Computed values

OsPdP (space group F-43m), with the lattice vectors of OsPdAs by DFT-r2SCAN → average nearest-neighbor distance ⟨dNN⟩ 2.494 Å, mean bond length between the P site and its 8 nearest neighbours 2.494 Å
BaLa2Cu (space group P4mm), with the lattice vectors of BaLa2Ag by DFT-r2SCAN → average nearest-neighbor distance ⟨dNN⟩ 3.376 Å, mean bond length between the Cu site and its 13 nearest neighbours 3.559 Å
AlYSn2 (space group I4/mmm), on the lattice of MgYSn2 by DFT-r2SCAN → average nearest-neighbor distance ⟨dNN⟩ 3.224 Å, mean bond length between the Al site and its 12 nearest neighbours 3.263 Å
Sn4GeSi3 (space group R3m), strained +4.5% in shear between [1-100] and [0001] by DFT-r2SCAN → average nearest-neighbor distance ⟨dNN⟩ 2.555 Å, shortest center-to-vertex distance in the Sn coordination polyhedron 2.600 Å, longest Sn bond length in the first coordination shell 2.790 Å
YIn2S3 (space group P-3m1), with the lattice vectors of YSc2S3 by DFT-PBEsol → average nearest-neighbor distance ⟨dNN⟩ 2.608 Å, mean bond length between the In site and its 6 nearest neighbours 2.627 Å
CuSn2Sb (space group R-3m), with the lattice vectors of AuSn2Sb by DFT-PBEsol → average nearest-neighbor distance ⟨dNN⟩ 2.849 Å, mean bond length between the Cu site and its 6 nearest neighbours 2.757 Å
CaLaZn3In (space group P3m1), on the lattice of BaLaZn3In by DFT-PBEsol → average nearest-neighbor distance ⟨dNN⟩ 2.945 Å, mean bond length between the Ca site and its 14 nearest neighbours 3.560 Å
barium metaphosphate (space group P-31m), with the lattice vectors of RaP2O6 by DFT-r2SCAN → average nearest-neighbor distance ⟨dNN⟩ 1.828 Å, mean bond length between the Ba site and its 6 nearest neighbours 2.715 Å
RbClF (space group I4/mmm), on the lattice of KClF by DFT-HSE06 → average nearest-neighbor distance ⟨dNN⟩ 2.395 Å, mean bond length between the Rb site and its 5 nearest neighbours 2.719 Å
hcp silver, strained +6.75% in shear between [0001] and [11-20] by DFT-r2SCAN → average nearest-neighbor distance ⟨dNN⟩ 2.848 Å, shortest center-to-vertex distance in the Ag coordination polyhedron 2.848 Å, longest Ag bond length in the first coordination shell 3.008 Å
BaSrCdAs2 (space group Cmc21), with the lattice vectors of BaSrMgAs2 by DFT-r2SCAN → average nearest-neighbor distance ⟨dNN⟩ 2.928 Å, mean bond length between the Cd site and its 4 nearest neighbours 2.791 Å
RbCd2BO3Br2 (space group R32), with the lattice vectors of RbZn2BO3Br2 by DFT-r2SCAN → average nearest-neighbor distance ⟨dNN⟩ 1.982 Å, mean bond length between the Cd site and its 3 nearest neighbours 2.118 Å
GeSb2S2Te2 (space group R3m), +1.2% shear strain between [11-20] and [0001] by r²SCAN+rVV10 → average nearest-neighbor distance ⟨dNN⟩ 2.806 Å, shortest center-to-vertex distance in the S coordination polyhedron 2.686 Å, longest S bond length in the first coordination shell 2.908 Å
Lu3NbO7 (space group Cmcm), with the lattice vectors of La3NbO7 by DFT-r2SCAN → average nearest-neighbor distance ⟨dNN⟩ 2.152 Å, mean first-shell distance at the Lu site 2.495 Å
AgCuHgSnS4 (space group I-4), ε_biax = +1.5% in the (100) plane, all other strains zero by DFT-r2SCAN → average nearest-neighbor distance ⟨dNN⟩ 2.403 Å, shortest center-to-vertex distance in the Sn coordination polyhedron 2.455 Å, longest Sn bond length in the first coordination shell 2.455 Å
Sn2GeSi (space group C2), uniaxial [100] strain of +2.4%, laterally clamped by DFT-r2SCAN → average nearest-neighbor distance ⟨dNN⟩ 2.527 Å, shortest center-to-vertex distance in the Si coordination polyhedron 2.401 Å, longest Si bond length in the first coordination shell 2.648 Å
BaCa3O4 (space group Cmmm), with the lattice vectors of BaSr3O4 by DFT-HSE06 → average nearest-neighbor distance ⟨dNN⟩ 2.586 Å, mean bond length between the Ca site and its 6 nearest neighbours 2.602 Å
YTlSSe (space group P-6m2), -3.6% uniaxial strain along [0001], other dimensions held by DFT-r2SCAN → average nearest-neighbor distance ⟨dNN⟩ 2.891 Å, shortest center-to-vertex distance in the Tl coordination polyhedron 3.189 Å, longest Tl bond length in the first coordination shell 3.233 Å
tetragonal yttrium oxyfluoride (space group P4/nmm), strained +3% in shear between [110] and [001] by DFT-r2SCAN → average nearest-neighbor distance ⟨dNN⟩ 2.303 Å, shortest center-to-vertex distance in the O coordination polyhedron 2.231 Å, longest O bond length in the first coordination shell 2.240 Å
AgCuBr6 (space group R-3) by DFT-r2SCAN → average nearest-neighbor distance ⟨dNN⟩ 2.508 Å, lattice parameter a 6.649 Å, c-axis lattice parameter 16.92 Å, mean bond length between the Br site and its 2 nearest neighbours 2.566 Å
HgGa4P4Se (space group R3m), ε_biax = +1.5% in the (0001) plane, all other strains zero by DFT-HSE06 → average nearest-neighbor distance ⟨dNN⟩ 2.403 Å, shortest center-to-vertex distance in the Hg coordination polyhedron 2.456 Å, longest Hg bond length in the first coordination shell 2.679 Å
CuGaSeTe (space group I212121), ε_biax = +2.4% in the (100) plane, all other strains zero by DFT-r2SCAN → average nearest-neighbor distance ⟨dNN⟩ 2.518 Å, shortest center-to-vertex distance in the Ga coordination polyhedron 2.506 Å, longest Ga bond length in the first coordination shell 2.651 Å
Zn4SSe2Te (space group Pmm2), strained +2.4% in shear between [100] and [010] by DFT-HSE06 → average nearest-neighbor distance ⟨dNN⟩ 2.463 Å, shortest center-to-vertex distance in the Te coordination polyhedron 2.609 Å, longest Te bond length in the first coordination shell 2.611 Å
FeSi (space group Pm-3m), +3% biaxial strain in the (001) plane, other dimensions held by DFT-r2SCAN → average nearest-neighbor distance ⟨dNN⟩ 2.409 Å, shortest center-to-vertex distance in the Si coordination polyhedron 2.409 Å, longest Si bond length in the first coordination shell 2.409 Å
L12 Ni3Mn (space group Pm-3m), with the lattice vectors of Ni3Pd by DFT-r2SCAN → average nearest-neighbor distance ⟨dNN⟩ 2.551 Å, mean bond length between the Mn site and its 12 nearest neighbours 2.551 Å
TaTi3C2N2 (space group P4/mmm), with the lattice vectors of HfTi3C2N2 by DFT-r2SCAN → average nearest-neighbor distance ⟨dNN⟩ 2.174 Å, mean bond length between the Ta site and its 6 nearest neighbours 2.186 Å
InAlB2N4 (space group Pm), uniaxial [001] strain of -2.25%, laterally clamped by DFT-r2SCAN → average nearest-neighbor distance ⟨dNN⟩ 1.682 Å, shortest center-to-vertex distance in the Al coordination polyhedron 1.884 Å, longest Al bond length in the first coordination shell 1.946 Å
Sc3InAl2N6 (space group P-3m1), with the lattice vectors of Sc3GaAl2N6 by DFT-r2SCAN → average nearest-neighbor distance ⟨dNN⟩ 2.131 Å, mean bond length between the In site and its 6 nearest neighbours 2.237 Å
Ru3Sb (space group P63/mmc) by DFT-r2SCAN → average nearest-neighbor distance ⟨dNN⟩ 2.724 Å, lattice parameter a 5.635 Å, c-axis lattice parameter 4.383 Å, mean bond length between the Ru site and its 12 nearest neighbours 2.772 Å
In7N2P4As (space group R3m), -2.25% uniaxial strain along [11-20], other dimensions held by DFT-r2SCAN → average nearest-neighbor distance ⟨dNN⟩ 2.380 Å, shortest center-to-vertex distance in the P coordination polyhedron 2.483 Å, longest P bond length in the first coordination shell 2.538 Å
Ba4AsSe2Br (space group P2/m), on the lattice of Ba4AsSe2Cl by DFT-HSE06 → average nearest-neighbor distance ⟨dNN⟩ 3.265 Å, mean bond length between the Br site and its 6 nearest neighbours 3.403 Å
Cd9Li (space group P4/mmm), on the lattice of Ag9Li by DFT-r2SCAN → average nearest-neighbor distance ⟨dNN⟩ 2.808 Å, mean bond length between the Cd site and its 12 nearest neighbours 2.908 Å